Calculated properties

LAK on r²SCAN geometries predicts that an O atom (bonded to 2 In and 1 Ga; 2.36 Å from the defect) at interstitial H (charge -1; as a hydroxyl; nearest metals Ga at 2.3 Å, In at 2.5 Å, In at 2.5 Å, In at 2.8 Å and Ga at 3.1 Å) in non-crystalline In-Ga oxide of metal composition In:Ga = 1:2 (remark: such values missed their lab check; a learned potential made the glass; metals trap two of the electrons, and in HSE06 such forms are almost never as stable as charge +1; includes a lasting rearrangement of the glass) has a ¹⁷O quadrupole coupling C_Q (eQV_zz/h) of 4.53 MHz. HSE06 on r²SCAN geometries gives an O atom (bonded to 3 Ga; 3.48 Å from the defect) at interstitial H (charge +1; as a hydroxyl; nearest metals Ga at 2.4 Å, Ga at 2.4 Å, Ga at 2.5 Å, Ga at 2.5 Å and Ga at 2.6 Å) in Ga2O3 (amorphous) (remark: such values missed their lab check; a learned potential made the glass) a ¹⁷O quadrupole coupling C_Q (eQV_zz/h) of 6.98 MHz. r2SCAN meta-GGA predicts that an O atom (bonded to 3 In; 3.76 Å from the defect) at interstitial H (charge -1; as H on metal; nearest metals In at 1.9 Å, In at 2.1 Å, In at 2.9 Å, In at 3.3 Å and In at 3.4 Å) in In2O3 (amorphous) (remark: such values missed their lab check; a learned potential made the glass; usually not the lowest form at this charge) has a ¹⁷O quadrupole coupling C_Q (eQV_zz/h) of 4.90 MHz and an asymmetry parameter of the nuclear quadrupole interaction of 0.58. HSE06 on r²SCAN geometries gives an O atom (bonded to 4 In at 2.13 to 2.28 Å) in amorphous In-Zn oxide (In:Zn = 2:1) (defect-free, quenched sample 5) (remark: such values missed their lab check; a learned potential made the glass) a ¹⁷O quadrupole coupling C_Q (eQV_zz/h) of 2.45 MHz. HSE06 on r²SCAN geometries predicts that an O atom (bonded to 4 In; 3.02 Å from the defect) at an O vacancy (charge +2; the missing O was bonded to 2 In and 1 Zn; nearest metals Zn at 2.3 Å, In at 2.5 Å, In at 2.9 Å, Zn at 3.2 Å and In at 3.2 Å) in non-crystalline In-Zn oxide of metal composition In:Zn = 5:1 (remark: such values missed their lab check; a learned potential made the glass; the sign means little, as η is near 1) has a ¹⁷O quadrupole coupling C_Q (eQV_zz/h) of -2.09 MHz. HSE06 on r²SCAN geometries predicts that an O atom (bonded to 3 Ga; 3.12 Å from the defect) at interstitial H (charge +1; as a hydroxyl; nearest metals Ga at 2.4 Å, In at 2.6 Å, In at 2.6 Å, In at 2.7 Å and In at 2.9 Å) in non-crystalline In-Ga oxide of metal composition In:Ga = 1:1 (remark: such values missed their lab check; a learned potential made the glass) has a ¹⁷O quadrupole coupling C_Q (eQV_zz/h) of 5.27 MHz. HSE06 on r²SCAN geometries predicts that an O atom (bonded to 2 Ga and 1 Zn; 3.24 Å from the defect) at an O vacancy holding one H (charge +1; as H on metal; the missing O was bonded to 3 Ga; nearest metals Ga at 1.7 Å, Ga at 2.7 Å, Ga at 2.8 Å, Ga at 3.1 Å and Ga at 3.4 Å) in non-crystalline Ga-Zn oxide of metal composition Ga:Zn = 5:1 (remark: such values missed their lab check; a learned potential made the glass) has a ¹⁷O quadrupole coupling C_Q (eQV_zz/h) of 4.84 MHz. LAK on r²SCAN geometries gives an O atom (bonded to 1 In, 1 Ga and 2 Zn; 2.89 Å from the defect) at an O vacancy (charge +2; the missing O was bonded to 1 In, 1 Ga and 1 Zn; nearest metals Zn at 1.9 Å, In at 2.2 Å, Zn at 2.5 Å, Ga at 3.1 Å and Zn at 3.4 Å) in amorphous InGaZnO4 (cooled at 270 K/ps) (remark: such values missed their lab check; a learned potential made the glass; includes a lasting rearrangement of the glass) a ¹⁷O quadrupole coupling C_Q (eQV_zz/h) of 2.94 MHz. r2SCAN meta-GGA gives an O atom (bonded to 3 In and 1 Ga; 3.51 Å from the defect) at interstitial H (charge -1; as a hydroxyl; nearest metals Ga at 2.5 Å, In at 2.7 Å, Ga at 2.7 Å, In at 2.9 Å and Ga at 3.1 Å) in amorphous In-Ga-Zn-O (In:Ga:Zn = 3:1:1) (remark: such values missed their lab check; a learned potential made the glass; it may ionize in a larger cell; metals trap two of the electrons, and in HSE06 such forms are almost never as stable as charge +1; includes a lasting rearrangement of the glass) a ¹⁷O quadrupole coupling C_Q (eQV_zz/h) of 4.18 MHz and an asymmetry parameter of the nuclear quadrupole interaction of 0.75. LAK on r²SCAN geometries gives an O atom (bonded to 2 Ga and 1 Zn; 2.69 Å from the defect) at an O vacancy holding two H (charge 0; as two H on metals; the missing O was bonded to 1 In, 1 Ga and 1 Zn; nearest metals Ga at 1.7 Å, Zn at 2.1 Å, In at 2.2 Å, Zn at 3.4 Å and Ga at 3.5 Å) in amorphous In-Ga-Zn-O (In:Ga:Zn = 2:1:2) (remark: such values missed their lab check; a learned potential made the glass) a ¹⁷O quadrupole coupling C_Q (eQV_zz/h) of 2.70 MHz. r2SCAN meta-GGA predicts that an O atom (bonded to 1 In and 2 Ga; 2.71 Å from the defect) at interstitial H (charge -1; as a hydroxyl; nearest metals Ga at 2.6 Å, Ga at 2.6 Å, Ga at 2.8 Å, Ga at 2.8 Å and In at 3.0 Å) in non-crystalline In-Ga oxide of metal composition In:Ga = 1:5 (remark: such values missed their lab check; a learned potential made the glass; the structure isn't a minimum in HSE06; metals trap two of the electrons, and in HSE06 such forms are almost never as stable as charge +1; includes a lasting rearrangement of the glass) has a ¹⁷O quadrupole coupling C_Q (eQV_zz/h) of -4.59 MHz and an asymmetry parameter of the nuclear quadrupole interaction of 0.89. r2SCAN meta-GGA gives an O atom (bonded to 2 Ga and 1 Zn at 1.82 to 1.97 Å) (the lower in coupling of 2 such) in non-crystalline Ga-Zn oxide of metal composition Ga:Zn = 2:1 (quenched sample no. 8, free of defects) (remark: such values missed their lab check; a learned potential made the glass) a ¹⁷O quadrupole coupling C_Q (eQV_zz/h) of 5.15 MHz and an asymmetry parameter of the nuclear quadrupole interaction of 0.84. r2SCAN meta-GGA predicts that an O atom (bonded to 2 Ga and 1 Zn at 1.84 to 1.93 Å) in amorphous In-Ga-Zn-O (In:Ga:Zn = 1:2:1) (quenched sample no. 5, free of defects) (remark: such values missed their lab check; a learned potential made the glass) has a ¹⁷O quadrupole coupling C_Q (eQV_zz/h) of 6.20 MHz and an asymmetry parameter of the nuclear quadrupole interaction of 0.49. HSE06 on r²SCAN geometries predicts that an O atom (bonded to 1 Ga and 2 Zn at 1.81 to 1.95 Å) in non-crystalline Ga-Zn oxide of metal composition Ga:Zn = 1:2 (quenched sample no. 5, free of defects) (remark: such values missed their lab check; a learned potential made the glass) has a ¹⁷O quadrupole coupling C_Q (eQV_zz/h) of 4.56 MHz. r2SCAN meta-GGA gives an O atom (bonded to 3 In at 2.05 to 2.11 Å) in amorphous In-Ga-Zn-O (In:Ga:Zn = 2:3:1) (quenched sample no. 7, free of defects) (remark: such values missed their lab check; a learned potential made the glass) a ¹⁷O quadrupole coupling C_Q (eQV_zz/h) of 4.15 MHz and an asymmetry parameter of the nuclear quadrupole interaction of 0.22. r2SCAN meta-GGA gives an O atom (bonded to 4 Zn; 3.78 Å from the defect) at an O vacancy holding one H (charge +1; as H on metal; the missing O was bonded to 5 Zn; nearest metals Zn at 2.1 Å, Zn at 2.1 Å, Zn at 2.4 Å, Zn at 2.4 Å and Zn at 2.8 Å) in amorphous Ga-Zn oxide (Ga:Zn = 1:5) (remark: such values missed their lab check; a learned potential made the glass) a ¹⁷O quadrupole coupling C_Q (eQV_zz/h) of 3.23 MHz and an asymmetry parameter of the nuclear quadrupole interaction of 0.63. HSE06 on r²SCAN geometries gives an O atom (bonded to 2 In and 1 Ga; 2.80 Å from the defect) at interstitial H (charge -1; as H on metal; nearest metals In at 1.8 Å, In at 2.0 Å, Ga at 2.7 Å, In at 3.5 Å and In at 3.6 Å) in non-crystalline In-Ga oxide of metal composition In:Ga = 2:1 (remark: such values missed their lab check; a learned potential made the glass; usually not the lowest form at this charge; includes a lasting rearrangement of the glass) a ¹⁷O quadrupole coupling C_Q (eQV_zz/h) of 4.08 MHz. r2SCAN meta-GGA predicts that an O atom (bonded to 1 In and 3 Zn at 1.97 to 2.05 Å) in non-crystalline In-Zn oxide of metal composition In:Zn = 1:2 (quenched sample no. 5, free of defects) (remark: such values missed their lab check; a learned potential made the glass) has a ¹⁷O quadrupole coupling C_Q (eQV_zz/h) of -3.15 MHz and an asymmetry parameter of the nuclear quadrupole interaction of 0.77. r2SCAN meta-GGA predicts that an O atom (bonded to 2 Ga and 1 Zn; 2.75 Å from the defect) at an O vacancy with one H 2.2 Å away (charge -1; as H on metal; the missing O was bonded to 1 Ga and 3 Zn; the metals nearest to the vacant site are Zn at 1.5 Å, Zn at 1.9 Å, Zn at 2.1 Å, Ga at 2.3 Å and Ga at 3.4 Å) in non-crystalline Ga-Zn oxide of metal composition Ga:Zn = 1:1 (remark: such values missed their lab check; a learned potential made the glass; the structure isn't a minimum in HSE06; metals trap two of the electrons) has a ¹⁷O quadrupole coupling C_Q (eQV_zz/h) of 5.12 MHz and an asymmetry parameter of the nuclear quadrupole interaction of 0.88. LAK on r²SCAN geometries predicts that an O atom (bonded to 1 In, 1 Ga and 1 Zn; 3.71 Å from the defect) at interstitial H (charge -1; as a hydroxyl; nearest metals In at 2.6 Å, In at 2.6 Å, Ga at 2.7 Å, In at 2.7 Å and Ga at 3.0 Å) in amorphous In-Ga-Zn-O (In:Ga:Zn = 3:2:1) (remark: such values missed their lab check; a learned potential made the glass; it may ionize in a larger cell; metals trap two of the electrons, and in HSE06 such forms are almost never as stable as charge +1; the sign means little, as η is near 1) has a ¹⁷O quadrupole coupling C_Q (eQV_zz/h) of -3.13 MHz. HSE06 on r²SCAN geometries predicts that an O atom (of a hydroxyl; neighbours Ga at 1.93 Å (which has 5 O), Zn at 1.99 Å (3 O), In at 2.45 Å (5 O); H at 0.999 Å; 1.0 Å from the defect) at interstitial H (charge -1; as a hydroxyl; nearest metals Ga at 2.4 Å, Zn at 2.5 Å, Ga at 2.8 Å, In at 2.8 Å and Zn at 3.0 Å) in amorphous In-Ga-Zn-O (In:Ga:Zn = 1:4:1) (remark: such values missed their lab check; a learned potential made the glass; metals trap two of the electrons, and in HSE06 such forms are almost never as stable as charge +1; the sign means little, as η is near 1) has a ¹⁷O quadrupole coupling C_Q (eQV_zz/h) of 4.70 MHz and an asymmetry parameter of the nuclear quadrupole interaction of 0.95. HSE06 on r²SCAN geometries predicts that an O atom (bonded to 1 In and 3 Zn; to 1 In and 2 Zn without the defect; 3.79 Å from the defect) at an O vacancy (charge +2; the missing O was bonded to 2 In and 2 Zn; nearest metals Zn at 2.3 Å, Zn at 2.4 Å, In at 2.4 Å, In at 2.7 Å and Zn at 2.9 Å) in non-crystalline In-Zn oxide of metal composition In:Zn = 1:5 (remark: such values missed their lab check; a learned potential made the glass) has a ¹⁷O quadrupole coupling C_Q (eQV_zz/h) of 4.63 MHz. LAK on r²SCAN geometries gives an O atom (bonded to 3 In; 3.19 Å from the defect) at an O vacancy (charge 0; the missing O was bonded to 3 In and 1 Ga; nearest metals Ga at 1.7 Å, In at 1.9 Å, In at 2.4 Å, In at 2.9 Å and In at 3.5 Å) in amorphous In-Ga-Zn oxide (In:Ga:Zn = 10:1:1) (remark: such values missed their lab check; a learned potential made the glass) a ¹⁷O quadrupole coupling C_Q (eQV_zz/h) of 5.51 MHz. r2SCAN meta-GGA predicts that an O atom (bonded to 1 In and 4 Zn at 1.96 to 2.31 Å) in amorphous In-Ga-Zn-O (In:Ga:Zn = 2:1:3) (quenched sample no. 6, free of defects) (remark: such values missed their lab check; a learned potential made the glass; the sign means little, as η is near 1) has a ¹⁷O quadrupole coupling C_Q (eQV_zz/h) of -1.45 MHz and an asymmetry parameter of the nuclear quadrupole interaction of 0.92.